First-principles data

gaseous Me2NNH2, name: 1,1-dimethylhydrazine | B2GP-PLYP-D3(BJ)//ωB97X-D3(BJ) | ionization energy without geometry relaxation 8.79 eV | adiabatic ionization potential 7.14 eV
amorphous HfO2 with 6.7×10¹⁴ OH/cm², reaction O-H* + Hf(NEtMe)4 → O-Hf(NEtMe)3* + HNEtMe (Hf(NEtMe)4 = tetrakis(ethylmethylamido)hafnium) at a full inhibitor layer of aniline (bound by aniline + OH* → C6H6N* + H2O; 4.2 per nm²), 1.19 nm² supercell, gas pressure 10 Pa | transition-state theory on ωB97M-V//r²SCAN+rVV10 (remark: not checked against measurements; a surface atom is drawn up, over an unknown barrier; an unconfirmed saddle; crowded by its periodic images; one patch of a glass that a learned potential made; with estimated vibrations) | base-10 logarithm of the per-site net rate in s⁻¹ at 150 °C, assuming no competing reactions -21.3 | base-10 logarithm of the per-site net rate in s⁻¹ at 250 °C, assuming no competing reactions -18.6 | base-10 logarithm of the per-site net rate in s⁻¹ at 350 °C, assuming no competing reactions -16.8
Mo(CH3NCH2)(N(CH3)2) adsorbed on Si-terminated hexagonal MoSi2(10-11) | rev-vdW-DF2 | d(Mo_ads–Si_surf), shortest 2.50 Å | nearest-neighbor distance from adsorbate Mo to surface Mo 3.39 Å | d(N_ads–Si_surf), shortest 1.87 Å | length of the Mo–C bond in the adsorbed state 2.15 Å | r_max(Mo–N), adsorbate-internal bonds 2.16 Å | r_max(C–N), adsorbate-internal bonds 1.47 Å
an O vacancy near the interface of amorphous HfO2 on amorphous In2O3, 5.4 Å into the amorphous HfO2 from interface 1, total charge +2, reaction: H in the O vacancy + H on a nearby anion → the vacancy + H2 | hybrid DFT (HSE06) (remark: one path at one site in one model; an end point may not be fully relaxed; may include a change elsewhere in the stack; not checked against measurements) | energy change of the reaction (products minus reactants) 0.77 eV